Relaxed structures from a DFT study of the reaction CoCp2 → Co(C5H5)* + C5H5* (dissociative adsorption) on bare W(110)

They can include metastable forms and reference structures, such as a clean host or a free molecule. Learned potentials proposed many of the starting structures, and made any amorphous part.

A slab (C10CoH10W64), relaxed in r2SCAN+rVV10 with the first 32 atoms held:
85
Lattice="10.9511 0 0 -3.6504 10.3248 0 0 0 25" pbc="T T F"
W 0.913 1.291 6
W 3.65 1.291 6
W 6.388 1.291 6
W 9.126 1.291 6
W 0 3.872 6
W 2.738 3.872 6
W 5.475 3.872 6
W 8.213 3.872 6
W -0.913 6.453 6
W 1.825 6.453 6
W 4.563 6.453 6
W 7.301 6.453 6
W -1.825 9.034 6
W 0.913 9.034 6
W 3.65 9.034 6
W 6.388 9.034 6
W 0 0 8.235
W 2.738 0 8.235
W 5.476 0 8.235
W 8.213 0 8.235
W -0.913 2.581 8.235
W 1.825 2.581 8.235
W 4.563 2.581 8.235
W 7.301 2.581 8.235
W -1.825 5.162 8.235
W 0.913 5.162 8.235
W 3.65 5.162 8.235
W 6.388 5.162 8.235
W -2.738 7.744 8.235
W 0 7.744 8.235
W 2.738 7.744 8.235
W 5.475 7.744 8.235
W 0.902 1.278 10.464
W 3.624 1.279 10.456
W 6.379 1.294 10.472
W 9.108 1.302 10.482
W 0.019 3.861 10.492
W 2.743 3.868 10.492
W 5.477 3.872 10.496
W 8.208 3.881 10.474
W -0.905 6.45 10.476
W 1.842 6.443 10.486
W 4.58 6.459 10.468
W 7.313 6.469 10.457
W -1.824 9.03 10.481
W 0.914 9.026 10.47
W 3.655 9.035 10.475
W 6.388 9.039 10.479
W 8.201 0.002 12.629
W 10.945 0.005 12.627
W 10.013 2.588 12.61
W -1.804 5.182 12.623
W -2.732 7.749 12.635
W 2.753 7.736 12.625
W 5.481 7.75 12.627
W -0.919 10.305 12.62
W 1.813 10.291 12.615
W 4.557 2.502 12.653
W 0.929 5.195 12.665
W 6.412 5.207 12.652
W 0.016 7.731 12.651
W 1.835 2.551 12.756
W 7.282 2.611 12.775
W 3.679 5.148 12.752
Co 5.443 3.757 14.391
C 2.157 4.404 14.522
H 8.006 2.492 14.606
H 1.344 5.122 14.812
C 1.934 2.995 14.96
C 3.531 4.775 15.06
H 0.946 2.634 15.23
C 7.026 2.791 15.168
H 3.704 5.784 15.423
H 6.284 0.735 15.732
C 3.076 2.577 15.685
H 7.765 4.856 15.726
C 3.998 3.626 15.829
C 7.293 3.937 16.045
C 6.556 1.728 16.064
H 3.174 1.612 16.164
H 4.695 3.674 16.657
C 6.531 2.213 17.347
C 6.982 3.571 17.338
H 6.198 1.672 18.222
H 7.059 4.21 18.207

A slab (C10CoH10W64, net moment 0.1 μB), relaxed in r2SCAN+rVV10 with the first 32 atoms held:
85
Lattice="10.9511 0 0 -3.6504 10.3248 0 0 0 25" pbc="T T F"
W 0.913 1.291 6
W 3.65 1.291 6
W 6.388 1.291 6
W 9.126 1.291 6
W 0 3.872 6
W 2.738 3.872 6
W 5.475 3.872 6
W 8.213 3.872 6
W -0.913 6.453 6
W 1.825 6.453 6
W 4.563 6.453 6
W 7.301 6.453 6
W -1.825 9.034 6
W 0.913 9.034 6
W 3.65 9.034 6
W 6.388 9.034 6
W 0 0 8.235
W 2.738 0 8.235
W 5.476 0 8.235
W 8.213 0 8.235
W -0.913 2.581 8.235
W 1.825 2.581 8.235
W 4.563 2.581 8.235
W 7.301 2.581 8.235
W -1.825 5.162 8.235
W 0.913 5.162 8.235
W 3.65 5.162 8.235
W 6.388 5.162 8.235
W -2.738 7.744 8.235
W 0 7.744 8.235
W 2.738 7.744 8.235
W 5.475 7.744 8.235
W 0.888 1.273 10.447
W 3.633 1.282 10.463
W 6.366 1.303 10.486
W 9.099 1.304 10.481
W 0.009 3.868 10.483
W 2.746 3.862 10.498
W 5.475 3.866 10.518
W 8.205 3.882 10.477
W -0.895 6.444 10.482
W 1.846 6.437 10.494
W 4.586 6.461 10.463
W 7.32 6.472 10.45
W -1.822 9.027 10.475
W 0.916 9.026 10.47
W 3.653 9.039 10.473
W 6.386 9.041 10.476
W 8.196 0.01 12.63
W 10.935 0.003 12.624
W 1.783 2.494 12.628
W 10.026 2.598 12.612
W -1.784 5.185 12.625
W 6.446 5.233 12.64
W -2.731 7.751 12.633
W 2.76 7.756 12.626
W 5.49 7.764 12.619
W -0.918 10.263 12.613
W 1.791 10.302 12.622
W 0.96 5.193 12.701
W 0.032 7.722 12.656
W 4.495 2.491 12.762
W 7.276 2.622 12.794
W 3.708 5.203 12.754
Co 5.619 3.841 14.42
C 2.441 4.472 14.506
H 8.158 2.536 14.553
C 2.706 2.983 14.559
H 1.844 2.321 14.827
H 1.45 4.83 14.884
C 7.216 2.857 15.171
C 3.628 5.049 15.193
C 3.89 2.766 15.388
H 3.675 6.089 15.487
H 7.982 4.942 15.602
H 4.126 1.806 15.823
H 6.526 0.825 15.859
C 4.319 4.01 15.913
C 7.518 4.041 15.98
C 6.805 1.833 16.134
H 4.886 4.144 16.824
C 7.265 3.735 17.303
C 6.823 2.379 17.393
H 7.378 4.414 18.138
H 6.535 1.875 18.305

A slab (C10CoH10W64), relaxed in r2SCAN+rVV10 with the first 32 atoms held:
85
Lattice="10.9511 0 0 -3.6504 10.3248 0 0 0 25" pbc="T T F"
W 0.913 1.291 6
W 3.65 1.291 6
W 6.388 1.291 6
W 9.126 1.291 6
W 0 3.872 6
W 2.738 3.872 6
W 5.475 3.872 6
W 8.213 3.872 6
W -0.913 6.453 6
W 1.825 6.453 6
W 4.563 6.453 6
W 7.301 6.453 6
W -1.825 9.034 6
W 0.913 9.034 6
W 3.65 9.034 6
W 6.388 9.034 6
W 0 0 8.235
W 2.738 0 8.235
W 5.476 0 8.235
W 8.213 0 8.235
W -0.913 2.581 8.235
W 1.825 2.581 8.235
W 4.563 2.581 8.235
W 7.301 2.581 8.235
W -1.825 5.162 8.235
W 0.913 5.162 8.235
W 3.65 5.162 8.235
W 6.388 5.162 8.235
W -2.738 7.744 8.235
W 0 7.744 8.235
W 2.738 7.744 8.235
W 5.475 7.744 8.235
W 0.914 1.288 10.479
W 3.656 1.274 10.471
W 6.396 1.292 10.51
W 9.114 1.304 10.484
W 0.007 3.868 10.476
W 2.753 3.86 10.484
W 5.492 3.87 10.492
W 8.213 3.894 10.47
W 1.823 6.447 10.466
W -0.91 6.451 10.48
W 4.577 6.45 10.475
W 7.307 6.468 10.458
W -1.826 9.031 10.478
W 0.905 9.02 10.456
W 3.64 9.031 10.466
W 6.376 9.046 10.478
W 0.01 0.004 12.621
W -0.885 2.613 12.622
W -1.8 5.171 12.629
W 0.931 5.159 12.647
W 3.628 5.186 12.628
W 0 7.732 12.639
W 2.728 7.726 12.615
W 5.477 7.743 12.603
W 8.197 7.727 12.631
W -0.927 10.294 12.616
W 1.837 2.581 12.654
W 7.352 2.633 12.74
W 6.416 5.139 12.714
W 1.79 10.265 12.65
W 4.519 2.501 12.755
W 4.555 10.318 12.761
Co 6.57 1.184 14.405
C 4.724 4.281 14.427
H 5.065 9.646 14.564
H 4.132 5.19 14.723
C 6.193 4.235 14.795
C 4.095 3.007 14.877
C 8.195 0.209 15.115
H 3.094 3.036 15.297
H 6.638 5.098 15.299
H 9.974 1.558 15.455
C 5.146 2.226 15.502
C 6.385 2.94 15.49
C 9.109 1.062 15.878
H 2.823 9.298 15.903
C 3.551 10.076 16.091
H 4.912 1.411 16.177
H 7.152 2.82 16.247
C 8.675 1.131 17.178
C 7.504 0.326 17.314
H 9.124 1.72 17.966
H 6.942 0.191 18.229

A slab (C10CoH10W64), relaxed in r2SCAN+rVV10 with the first 32 atoms held:
85
Lattice="10.9511 0 0 -3.6504 10.3248 0 0 0 25" pbc="T T F"
W 0.913 1.291 6
W 3.65 1.291 6
W 6.388 1.291 6
W 9.126 1.291 6
W 0 3.872 6
W 2.738 3.872 6
W 5.476 3.872 6
W 8.213 3.872 6
W -0.913 6.453 6
W 1.825 6.453 6
W 4.563 6.453 6
W 7.301 6.453 6
W -1.825 9.034 6
W 0.913 9.034 6
W 3.65 9.034 6
W 6.388 9.034 6
W 0 0 8.235
W 2.738 0 8.235
W 5.476 0 8.235
W 8.213 0 8.235
W -0.913 2.581 8.235
W 1.825 2.581 8.235
W 4.563 2.581 8.235
W 7.301 2.581 8.235
W -1.825 5.162 8.235
W 0.913 5.162 8.235
W 3.65 5.162 8.235
W 6.388 5.162 8.235
W -2.738 7.744 8.235
W 0 7.744 8.235
W 2.738 7.744 8.235
W 5.476 7.744 8.235
W 0.914 1.288 10.476
W 3.647 1.287 10.47
W 6.382 1.294 10.485
W 9.118 1.296 10.48
W 0.006 3.87 10.464
W 2.748 3.863 10.479
W 5.482 3.867 10.496
W 8.208 3.877 10.485
W 4.575 6.446 10.479
W -0.91 6.45 10.482
W 1.825 6.453 10.47
W 7.303 6.457 10.47
W -1.825 9.034 10.486
W 0.916 9.033 10.482
W 3.654 9.029 10.464
W 6.39 9.034 10.476
W -0.89 2.582 12.634
W 1.815 2.573 12.624
W -1.792 5.175 12.605
W 0.925 5.154 12.641
W 3.622 5.182 12.633
W -2.736 7.745 12.64
W 2.75 7.735 12.641
W 5.48 7.755 12.624
W -0.913 10.323 12.64
W 1.824 10.289 12.605
W 4.57 10.303 12.633
W 4.569 2.575 12.733
W 7.335 2.557 12.71
W 6.396 5.159 12.733
W 0.004 7.741 12.652
W -3.642 10.319 12.652
C 4.748 4.385 14.492
C 6.158 2.45 14.805
C 7.043 3.702 14.806
H 3.904 4.982 14.894
C 4.776 2.958 15.01
C 6.103 4.835 15.009
H 6.479 1.485 15.168
H 8.06 3.721 15.168
H 3.921 2.368 15.308
H 6.373 5.838 15.307
Co 5.927 3.554 16.516
H 5.301 1.333 18.12
H 7.849 2.197 18.1
H 7.812 4.889 18.117
C 5.623 2.362 18.161
C 6.969 2.819 18.157
H 3.685 3.493 18.198
C 4.764 3.51 18.205
C 6.949 4.241 18.159
C 5.581 4.666 18.204
H 5.235 5.688 18.197

A slab (C10CoH10W64), relaxed in r2SCAN+rVV10 with the first 32 atoms held:
85
Lattice="10.9511 0 0 -3.6504 10.3248 0 0 0 25" pbc="T T F"
W 0.913 1.291 6
W 3.65 1.291 6
W 6.388 1.291 6
W 9.126 1.291 6
W 0 3.872 6
W 2.738 3.872 6
W 5.475 3.872 6
W 8.213 3.872 6
W -0.913 6.453 6
W 1.825 6.453 6
W 4.563 6.453 6
W 7.301 6.453 6
W -1.825 9.034 6
W 0.913 9.034 6
W 3.65 9.034 6
W 6.388 9.034 6
W 0 0 8.235
W 2.738 0 8.235
W 5.476 0 8.235
W 8.213 0 8.235
W -0.913 2.581 8.235
W 1.825 2.581 8.235
W 4.563 2.581 8.235
W 7.301 2.581 8.235
W -1.825 5.162 8.235
W 0.913 5.162 8.235
W 3.65 5.162 8.235
W 6.388 5.162 8.235
W -2.738 7.744 8.235
W 0 7.744 8.235
W 2.738 7.744 8.235
W 5.475 7.744 8.235
W 0.908 1.299 10.481
W 3.651 1.284 10.487
W 6.391 1.289 10.482
W 9.113 1.305 10.476
W -0.003 3.877 10.483
W 2.734 3.87 10.483
W 5.472 3.855 10.464
W 8.213 3.898 10.467
W 1.823 6.45 10.48
W 4.57 6.44 10.488
W -0.919 6.458 10.484
W 7.293 6.484 10.475
W -1.817 9.042 10.461
W 0.9 9.019 10.451
W 3.66 9.027 10.494
W 6.394 9.048 10.462
W 10.913 0.042 12.602
W -0.911 2.617 12.634
W 1.85 2.587 12.645
W -0.023 7.744 12.629
W 2.693 7.745 12.618
W -0.948 10.31 12.62
W 8.204 0.037 12.686
W 4.574 2.544 12.659
W 7.313 2.597 12.696
W 6.383 5.118 12.682
W -1.814 5.18 12.657
W 0.903 5.172 12.65
W 3.655 5.155 12.655
W 8.181 7.743 12.68
W 1.783 10.28 12.669
W 5.45 7.819 12.803
Co 6.426 1.192 14.402
C 7.634 6.164 14.54
C 5.278 5.963 14.613
C 7.021 7.572 14.638
C 6.528 5.206 14.784
C 5.548 7.414 14.87
H 4.335 5.54 14.99
H 8.57 5.944 15.066
H 7.508 8.339 15.237
H 6.636 4.369 15.456
H 5.069 7.915 15.703
H 8.584 0.164 15.914
H 2.639 9.054 15.858
C 7.581 0.557 16
C 2.719 10.124 15.98
H 4.238 0.446 16.099
C 5.286 0.703 16.111
C 7.242 1.931 16.185
C 5.821 2.02 16.229
H 7.947 2.744 16.263
H 5.235 2.919 16.345

A slab (C10CoH10W64), relaxed in r2SCAN+rVV10 with the first 32 atoms held:
85
Lattice="10.9511 0 0 -3.6504 10.3248 0 0 0 25" pbc="T T F"
W 0.913 1.291 6
W 3.65 1.291 6
W 6.388 1.291 6
W 9.126 1.291 6
W 0 3.872 6
W 2.738 3.872 6
W 5.475 3.872 6
W 8.213 3.872 6
W -0.913 6.453 6
W 1.825 6.453 6
W 4.563 6.453 6
W 7.301 6.453 6
W -1.825 9.034 6
W 0.913 9.034 6
W 3.65 9.034 6
W 6.388 9.034 6
W 0 0 8.235
W 2.738 0 8.235
W 5.476 0 8.235
W 8.213 0 8.235
W -0.913 2.581 8.235
W 1.825 2.581 8.235
W 4.563 2.581 8.235
W 7.301 2.581 8.235
W -1.825 5.162 8.235
W 0.913 5.162 8.235
W 3.65 5.162 8.235
W 6.388 5.162 8.235
W -2.738 7.744 8.235
W 0 7.744 8.235
W 2.738 7.744 8.235
W 5.475 7.744 8.235
W 3.64 1.277 10.446
W 0.888 1.299 10.482
W 6.373 1.296 10.485
W 9.11 1.291 10.463
W -0.008 3.879 10.462
W 2.733 3.876 10.489
W 5.472 3.876 10.479
W 8.214 3.87 10.498
W -0.893 6.451 10.48
W 1.837 6.457 10.458
W 4.577 6.451 10.482
W 7.32 6.459 10.464
W -1.831 9.038 10.468
W 0.91 9.033 10.481
W 3.65 9.035 10.481
W 6.387 9.037 10.48
W 8.197 0.024 12.622
W 1.839 2.528 12.613
W 2.752 7.725 12.618
W -2.741 7.766 12.627
W 0.005 7.766 12.612
W 5.476 7.768 12.639
W -0.928 10.317 12.623
W 1.818 10.306 12.635
W 7.287 10.317 12.634
W 4.529 2.547 12.674
W 7.246 2.572 12.659
W -1.815 5.202 12.699
W 3.681 5.168 12.673
W 6.406 5.198 12.689
W 10.003 2.586 12.772
W 0.964 5.167 12.752
Co 5.436 3.884 14.407
C 0.754 3.335 14.562
C -1.426 4.097 14.751
C 0.868 4.791 14.848
C -0.519 5.269 14.76
H 1.591 2.673 14.86
C -0.626 2.863 14.859
H 8.547 4.153 15.202
H -0.809 6.201 15.229
H 10.121 2.115 15.616
H 1.558 5.206 15.572
H 4.888 1.621 16.099
C 5.111 2.676 16.113
C 6.411 3.256 16.141
H 3.097 3.628 16.065
C 4.169 3.736 16.087
C 4.882 4.973 16.111
H 4.446 5.96 16.09
H 7.336 2.698 16.173
C 6.27 4.678 16.163
H 7.064 5.408 16.208

A slab (C10CoH10W64), relaxed in r2SCAN+rVV10 with the first 32 atoms held:
85
Lattice="10.9511 0 0 -3.6504 10.3248 0 0 0 25" pbc="T T F"
W 0.913 1.291 6
W 3.65 1.291 6
W 6.388 1.291 6
W 9.126 1.291 6
W 0 3.872 6
W 2.738 3.872 6
W 5.476 3.872 6
W 8.213 3.872 6
W -0.913 6.453 6
W 1.825 6.453 6
W 4.563 6.453 6
W 7.301 6.453 6
W -1.825 9.034 6
W 0.913 9.034 6
W 3.65 9.034 6
W 6.388 9.034 6
W 0 0 8.235
W 2.738 0 8.235
W 5.476 0 8.235
W 8.213 0 8.235
W -0.913 2.581 8.235
W 1.825 2.581 8.235
W 4.563 2.581 8.235
W 7.301 2.581 8.235
W -1.825 5.162 8.235
W 0.913 5.162 8.235
W 3.65 5.162 8.235
W 6.388 5.162 8.235
W -2.738 7.744 8.235
W 0 7.744 8.235
W 2.738 7.744 8.235
W 5.476 7.744 8.235
W 6.391 9.053 10.449
W 0.918 1.289 10.487
W 3.654 1.287 10.484
W 6.379 1.301 10.484
W 9.114 1.3 10.479
W -0.004 3.867 10.482
W 2.745 3.855 10.472
W 5.478 3.888 10.463
W 8.21 3.877 10.481
W 1.821 6.436 10.46
W -0.917 6.453 10.469
W 4.537 6.457 10.479
W 7.287 6.456 10.485
W -1.833 9.02 10.452
W 0.924 9.027 10.495
W 3.654 9.036 10.492
W -0.002 0.009 12.594
W 8.169 0.018 12.649
W -0.903 2.58 12.644
W 7.302 2.602 12.638
W 0.892 5.144 12.608
W 9.104 5.169 12.649
W -2.728 7.746 12.632
W -0.028 7.714 12.626
W 5.423 0.038 12.689
W 1.838 2.586 12.671
W 4.578 2.63 12.68
W 3.654 5.21 12.663
W 6.387 5.165 12.657
W 5.539 7.794 12.693
W -0.945 10.288 12.679
W 2.659 7.747 12.809
Co 3.633 1.292 14.399
C 5.007 6.282 14.532
C 3.472 6.366 14.63
C 4.387 8.554 14.632
C 5.527 7.644 14.806
C 3.115 7.803 14.871
H 5.543 5.468 15.037
H 4.46 9.589 15
H 2.925 5.647 15.238
H 6.36 7.827 15.473
H 2.473 8.073 15.702
C 3.692 0.07 16.104
H 1.487 0.424 16.074
H 5.835 0.729 16.103
C 2.489 0.823 16.098
C 4.787 0.988 16.106
C 2.836 2.207 16.09
C 4.258 2.31 16.12
H 2.136 3.029 16.073
H 4.834 3.222 16.142
H 0.114 9.318 16.085
